DFT results

DFT-LDA run on GeSi₂ (#74), +0.5% uniaxial strain parallel to [010] finished: ΔE vs. the undeformed cell = 0.226 meV/atom, tension-positive uniaxial stress = 0.759 GPa
r2SCAN meta-GGA run on GaSb₃Se₄Te₂ (#160), -0.8% (0001) biaxial strain finished: N(E) within ~0.2 eV of E_F = 0.065 states/eV per atom